Calculated properties

HfSiO4 in I41/amd, P on Si's site next to Ti on Hf's site by HSE06 hybrid DFT → binding energy of the complex for P_Si[+] + Ti_Hf[0] -> (P_Si–Ti_Hf)[+] (> 0 is attractive) 0.12 eV, binding energy of the complex for P_Si[+] + Ti_Hf[-] -> (P_Si–Ti_Hf)[0] (> 0 is attractive) 0.55 eV, binding energy of the complex for P_Si[+] + Ti_Hf[2-] -> (P_Si–Ti_Hf)[-] (> 0 is attractive) 1.02 eV, binding energy of the complex for P_Si[-] + Ti_Hf[-] -> (P_Si–Ti_Hf)[2-] (> 0 is attractive) 0.14 eV, binding energy of the complex for P_Si[-] + Ti_Hf[2-] -> (P_Si–Ti_Hf)[3-] (> 0 is attractive) 0.10 eV
cubic scandium oxide in Ia3̄, Cr at an interstitial site, in the growth that favours it most by r2SCAN with HSE06 band edges (remark: further charges may be stable) → E_f(q = +6, EF = E_VBM) -6.86 eV, E_f(q = +5, EF = E_VBM) -7.39 eV, E_f(q = +4, EF = E_VBM) -7.34 eV, E_f(q = +3, EF = E_VBM) -6.78 eV, E_f(q = +1, EF = E_VBM) -0.11 eV, E_f(q = 0, EF = E_VBM) 4.55 eV